a mean-field microkinetic model on RPBE//rev-vdW-DF2 (worse than guessing on published processes) predicts that thermal atomic layer deposition of Ru on Ru(10-11) from Ru(chd)(CO)3 and HCOOH, with the metal precursor dosed first (doses: 10 Pa for 2 s then 100 Pa for 10 s, with 5 s purges, chd: 1,3-cyclohexadiene) (remark: this model missed its lab check; the precursor already loosens a ligand as it lands; the model has no sink for the precursor's carbon, so any that stays limits growth; unlimited, CVD-like growth from an endless supply of gas) has a net Ru growth per cycle (100 °C) of 17 atoms/nm².
binary-encounter-Bethe (BEB) theory on Hartree-Fock orbitals with an ωB97M-V threshold gives gaseous HfCl(OMe)3 (name: chlorotrimethoxohafnium) (remark: not checked against measurements) a total electron-impact ionization cross section at 12 eV of 0.211 Å² and a total electron-impact ionization cross section at 15 eV of 1.92 Å².
B2GP-PLYP-D3(BJ)//ωB97X-D3(BJ) predicts that gas-phase dissociative attachment (e + La(NCO)3 → NCO⁻ + La(NCO)2) (remark: not checked against measurements) has a thermochemical threshold energy at 0 K of 1.72 eV.
LAK on r2SCAN geometries gives an O atom (bonded to 2 In and 1 Ga; 2.94 Å from the defect) at an O vacancy with one H 2.3 Å away (charge +1; as H on metal; the missing O was bonded to 1 In, 1 Ga and 1 Zn; the metals nearest to the vacant site are In at 2.1 Å, Zn at 2.4 Å, Ga at 3.3 Å, In at 3.5 Å and Zn at 3.7 Å) in amorphous InGaZnO4 of low density (5.24 g/cm³) (remark: such values missed their lab check; a learned potential made the glass; includes a lasting rearrangement of the glass) a quadrupole coupling C_Q of ¹⁷O of 4.95 MHz.
CCSD(T)//ωB97X-D3(BJ) gives the protolytic elimination of HBr from SiBr2Cl2 + HCl to form SiBrCl3 in the gas phase (remark: the same calculation in ωB97M-V missed its lab check on activation energies; its basis overbinds saddles with such heavy atoms, so the barrier is probably too low) an activation enthalpy at 298 K (from separated reactants, singlet path) of 171.9 kJ/mol.
r2SCAN+rVV10 predicts that a 5-atom Co cluster on TiN(111), with a full layer of O in the places of the next N, and H on one O in three (lowest form found, unreacted with the surface) (remark: this method missed its lab check; a larger cell may hold a lower, longer shape; rests on an intact structure that is metastable against reacting with the surface; an idealized termination; the reference is hcp Co, though this method puts fcc lower) has an energy per atom relative to the bulk metal of 2.12 eV.
RPBE//rev-vdW-DF2 gives SiH2CH3 adsorbed on Si-terminated PtSi(011) (axes b < a < c) precovered with 3.8 CH3 per nm² (1.58 nm² cell) (remark: the same calculation in rev-vdW-DF2 missed its lab check on clean surfaces) a formation energy (against CH4(g), SiH4(g) and H2(g)) of 0.00 eV and a change in adsorption energy from the clean surface (positive if weaker) of 0.23 eV.
DFT-r2SCAN gives the 13 O atoms (those within 4 Å of the defect) at an O vacancy holding one H (charge +1; as H on metal; the missing O was bonded to 1 In and 2 Ga; nearest metals Ga at 1.6 Å, In at 2.2 Å, Ga at 2.8 Å, In at 3.4 Å and Ga at 3.6 Å) in amorphous In-Ga oxide (In:Ga = 1:1) (remark: not checked against measurements; a learned potential made the glass; includes a lasting rearrangement of the glass; without the cell's charged background, about 0.2 eV higher per unit of positive charge) a mean initial-state O 1s binding-energy shift (relative to the same atoms without the defect) of 0.12 eV.
HSE06-D3(BJ)//r2SCAN+rVV10 with a CCSD(T) cluster correction predicts that the reaction O-InEt2* + NH3 → O-InEt(NH2)* + C2H6 (co-reactant's ligand exchange; following O-H* + InEt3 → O-InEt2* + C2H6; the grafted In is bonded to one O and one OH of the surface) on low-cristobalite SiO2(101) carrying 4.9 single (Q³) SiOH groups per 100 Å² (computational cell spanning 1.63 nm^2) (remark: not checked against measurements) has a reaction energy (from the separated reactants to the separated products) of -0.59 eV, a reaction energy (from the separated reactants to the adsorbed products, before desorption) of -0.83 eV and a desorption energy of the gaseous product of 0.25 eV.
DFT-HSE06 predicts that the complex formed by hydrogen at an interstitial site and a substitutional arsenic impurity at the nitrogen site in wurtzite GaN (charge 0, spin 1/2, about Cs symmetry, nucleus: As with 4 Ga at 2.27 to 2.30 Å, part of the defect, 3.21 Å from the atom with the most spin) (remark: this charge is never the stable one) has a net spin on the atom (in its Voronoi cell) of 0.007 electrons, a net p spin on the atom (in its PAW sphere) of -0.002 electrons and a net d spin on the atom (in its PAW sphere) of 0.003 electrons.
r2SCAN ΔSCF on r2SCAN+rVV10 geometries gives a C atom (bonded to 3 H and N; C-N 1.45 Å; one of 3 alike) of intact adsorbed HfCp(NMe2)3 on fluorine-passivated Si(100)-2×1 surface with a single F on every dimer atom (θ = 0.85 nm⁻²) (remark: its lab check passed, but had no case like this; partly dissociated, with a bond stretched by over 18%; at best metastable, as a reacted form is lower) a core-level C 1s binding energy (from the vacuum level of the adsorbate-free surface, calibrated to one measured line) of 291.54 eV.
DFT-r2SCAN gives a Ga atom (bonded to 6 O; 3.94 Å from the defect) at an O vacancy (charge +2; the missing O was bonded to 3 Ga; nearest metals Ga at 1.9 Å, Ga at 2.6 Å, Ga at 2.8 Å, Ga at 3.0 Å and Ga at 3.0 Å) in a-Ga-Zn-O (cation ratio Ga:Zn = 5:1) (remark: such values missed their lab check; a learned potential made the glass; includes a lasting rearrangement of the glass) a quadrupole coupling C_Q of ⁷¹Ga of 15.0 MHz and a field-gradient asymmetry η of 0.46.
LAK on r2SCAN geometries gives an O atom (bonded to 1 Ga and 3 Zn at 1.86 to 2.09 Å) in amorphous Ga-Zn oxide (Ga:Zn = 1:5) (defect-free, quenched sample 4) (remark: such values missed their lab check; a learned potential made the glass) a quadrupole coupling C_Q of ¹⁷O of -0.89 MHz.
DFT-r2SCAN gives La/P-codoped Hf0.5Zr0.5O2 in the antipolar Pbca phase, 6.25 cation% La and 6.25 cation% P (relaxed lattice parameters and positions (zero stress), one Hf14Zr14La2P2O64 SQS, no configurational averaging) (remark: not checked against measurements; the polar phase is strongly distorted; a more distorted form of the stress-free polar phase is lower) an energy relative to the polar Pca21 phase of -17.8 meV per formula unit.
TASK on r2SCAN geometries gives heavily zinc-doped BAs (F-43m, 2.3×10²¹ dopant atoms/cm³ on 6.25% of the boron sites) (periodic array of neutral dopants, at the undoped r2SCAN lattice, no spin-orbit coupling) (remark: not checked against measurements) a shift on doping of the lowest level into which the valence band edge splits of -1.446 eV, a spectral weight of the lowest level into which the valence band edge splits of 12 %, a shift on doping of the second-lowest level into which the valence band edge splits of 0.398 eV and a spectral weight of the second-lowest level into which the valence band edge splits of 84 %.
rev-vdW-DF2 with HSE06 band edges gives a substitutional bromine impurity at the oxygen site in quartz-type GeO2 (atoms exchanged with reservoirs of the pure elements) (remark: not converged with the cell's size; not checked against measurements) a formation energy with Fermi level in mid gap of 2.37 eV and a most stable charge with Fermi level in mid gap of 1 e.